First-principles data

Crystal & Case & Method & Remark & Quadrupole coupling C_Q of ⁷¹Ga [MHz] & Field-gradient asymmetry η \\
\hline
amorphous form of InGaZnO₄ & Ga atom (bonded to 5 O; 3.37 Å from the defect) at interstitial H (charge -1; as a hydroxyl; nearest metals Zn at 2.4 Å, Ga at 2.7 Å, In at 2.8 Å, In at 2.9 Å and Zn at 3.3 Å) & r²SCAN & such values missed their lab check; a learned potential made the glass; metals trap two of the electrons, and in HSE06 such forms are almost never as stable as charge +1; includes a lasting rearrangement of the glass & 13.9 & 0.89 \\